Computed values

PBEsol ΔSCF on r²SCAN+rVV10 geometries predicts that a surface Hf atom (bonded to 6 O, and to N of the adsorbate; 3.2 Å below the adsorbate-free surface's top heavy atom) beside intact adsorbed SiH2(NMe2)2 on amorphous HfO<sub>2</sub> surface with OH at an areal density of 6.7 nm⁻² (surface concentration Γ = 0.84 nm⁻²) (remark: its lab check passed, but had no case like this; one small patch, and a learned potential made the glass; its calibration, in a metal, may not carry over; less sure for a transition metal in a compound) has a core-level Hf 4f7/2 binding energy (from the vacuum level of the adsorbate-free surface, calibrated to one measured line) of 20.45 eV.